First-principles data

K₂TaNbO₆ (R3m, rhombohedral), +1.5% equibiaxial strain in (0001) by RPBE => electron effective mass m* 0.78 m₀
tetragonal rutile SnO₂, at p = 8 GPa by BLYP+D3 => electron effective mass m* 0.14 m₀; vs expt.: SnO2 (P42/mnm) at ambient pressure: electron mass 0.3 m_e (density-of-states)